the gas-phase dissociative ionization e⁻ + NsBu2 → CH3CHNCH(CH3)CH2CH3⁺ + C2H5 + 2 e⁻ (parent molecule: di-sec-butylaminyl radical) was studied in ωB97M-V//ωB97X-D3(BJ) (remark: not checked against measurements), where its E$_{th}$ (thermochemical, 0 K) equals 9.17 eV.